Simulation summary

r2SCAN predicts that TaGe [Cmcm, no. 63] has a formation energy of the most stable exchange antisite pair of 0.88 eV.